Simulation summary

| crystal | case | method | remark | result |
|---|---|---|---|---|
| a-SiO₂ functionalized with OH at 4.1 groups/nm² | C atom (in C3H8HfN; bonded to 3 H and C) of the adsorbed product of the step O-H* + (O)2Hf(NEtMe)2* → (O)3Hf(NEtMe)* + HNEtMe (earlier: Hf(NEtMe)4 binds at O-H and loses NEtMe as HNEtMe, then the grafted group loses NEtMe as HNEtMe to another O-H), surface concentration Γ = 0.69 nm⁻² | r2SCAN on r2SCAN+rVV10 geometries | one small patch, and a learned potential made the glass; the surface is metastable, as it has a lower form; the product may have lower forms | Bader charge of C (ground state) 0.05 e; Bader charge of C (with the core hole, counting its charge) -1.07 e; adsorbate's gain of Bader electrons with the core hole (which overstates the charge transfer) 0.10 |
| clean Ru(0001) surface | C atom (bonded to 2 O and C) of intact adsorbed tBuCOOH, surface concentration Γ = 0.99 nm⁻² | r2SCAN on r2SCAN+rVV10 geometries | - | Bader charge of C (ground state) 1.55 e; Bader charge of C (with the core hole, counting its charge) 0.35 e; adsorbate's gain of Bader electrons with the core hole (which overstates the charge transfer) 0.90 |
| bare Si(100) slab with p(2×2) dimer buckling | C atom (in C5H7O; bonded to 2 C, and to Si of the surface) of reacted acetylacetone (enol) (split into C5H7O (on Si) and OH (on Si)), surface concentration Γ = 0.85 nm⁻² | r2SCAN on r2SCAN+rVV10 geometries | other products may be lower; less sure, as electrons probably drifted into a level that the hole pulls down | Bader charge of C (with the core hole, counting its charge) -1.43 e; adsorbate's gain of Bader electrons with the core hole (which overstates the charge transfer) 0.82 |
| hydroxylated α-Al₂O₃(0001) slab carrying 15.3 bridging OH groups per square nanometer of surface | C atom (in a molecule with no bond to the surface; bonded to O and 2 C; one of 2 alike) of intact adsorbed acetylacetone (enol), surface concentration Γ = 0.73 nm⁻² | r2SCAN on r2SCAN+rVV10 geometries | - | Bader charge of C (ground state) 0.84 e; range of the initial-state C 1s shifts over the like atoms (highest less lowest) 0.10 eV |